DFT results

formula & symmetry & case & method & remark & result \\
\hline
LuScO3 & P3m1 & substitutional Pb impurity at the Sc site, 1 in every 6 substituted & TPSS & doubtful & net magnetic moment of the simulation cell (spin only) 0.125 μ_B; largest on-site spin moment 0.035 μ_B \\
CrMnO4 & P2_1/m & substitutional N impurity at the O site (next to 2 Cr and 1 Mn), 12.5% N substitution & GGA-PBEsol & - & net magnetic moment of the simulation cell (spin only) 9 μ_B; largest on-site spin moment 2.722 μ_B \\
ordered Ge0.75Si0.25 & P3m1 & substitutional As impurity at the Si site (site 3 of 3), 1 in every 9 substituted & GGA-PBEsol & doubtful & net magnetic moment of the simulation cell (spin only) 0.000 μ_B; largest on-site spin moment 0.000 μ_B \\
Na7Al3O8 & P-1 & neutral Na vacancy (site 4 of 7), simulation box of 36 atoms & r²SCAN & - & net magnetic moment of the simulation cell (spin only) 1 μ_B; largest on-site spin moment 0.231 μ_B \\
Hf2GeSiO8 & I-4 & N substituting for O (next to 1 Ge), 6.25% N & GGA-PBE & - & net magnetic moment of the simulation cell (spin only) 1 μ_B; largest on-site spin moment 0.517 μ_B \\
BaTiO3 & Pmm2 & substitutional C impurity at the O site (site 1 of 3), doped with 16.7% carbon and biaxially strained by +1.5% in the (100) plane & GGA-PBE & doubtful: the moment doesn't fit the electron count, so bands are partly filled on this k-mesh & net magnetic moment of the simulation cell (spin only) 1.775 μ_B; largest on-site spin moment 0.417 μ_B \\
ordered Mg0.5Zn0.5O & P-4m2 & neutral Mg vacancy, simulation box of 32 atoms & revPBE & - & net magnetic moment of the simulation cell (spin only) 2 μ_B; largest on-site spin moment 0.340 μ_B \\
In2Ga2AlP5 & Cm & Ru substituting for Ga (site 1 of 2), 1 in 6 & LDA & doubtful: the moment doesn't fit the electron count, so bands are partly filled on this k-mesh & net magnetic moment of the simulation cell (spin only) 0.887 μ_B; largest on-site spin moment 0.353 μ_B \\
CdHgSTe & P3m1 & substitutional vanadium impurity at the Cd site, (0001) biaxial strain ε_∥ = +0.8% (ordered-cell indexing), 25% V & AM05 & doubtful: the moment doesn't fit the electron count, so bands are partly filled on this k-mesh & net magnetic moment of the simulation cell (spin only) 2.542 μ_B; largest on-site spin moment 2.091 μ_B \\
Ag2HfWS6 & R3 & neutral Li interstitial, 30-atom cell & GGA-PBE & doubtful & net magnetic moment of the simulation cell (spin only) 0.364 μ_B; largest on-site spin moment 0.110 μ_B \\
Sc5InN6 & Cmmm & neutral Sc vacancy (site 3 of 3), simulation box of 24 atoms & r2SCAN0 & doubtful & net magnetic moment of the simulation cell (spin only) 1 μ_B \\
Na3As-type Na3Sb & - & substitutional Sn impurity at the Sb site, 1 in every 6 substituted & BLYP+D3(BJ) & - & net magnetic moment of the simulation cell (spin only) 0.972 μ_B; largest on-site spin moment 0.401 μ_B \\